First-principles data

Calculations on InGaZnO4 (space group R3m) doped with 1.4×10²¹ cm⁻³ P on 11.1% of the Zn sites (crystal with separate Ga and Zn layers, neutral dopants in a periodic supercell, undoped r2SCAN lattice parameters, C_s site symmetry, without SOC) with TASK on r2SCAN geometries (remark: not checked against measurements; the host is distorted throughout the cell; another form is close in energy, and other methods may prefer it) yield a Fermi level above the conduction band edge (undoped host with as many electrons in jellium) of 1.262 eV.

With LAK on r2SCAN geometries, we obtain for MgZnO2 (Pmc21) with In on 3.12% of the Mg sites (6.6×10²⁰ cm⁻³) (ordered alloy, periodic array of neutral dopants, at the undoped r2SCAN lattice, no spin-orbit coupling) (remark: not checked against measurements) a Fermi level above the conduction band edge of 0.663 eV.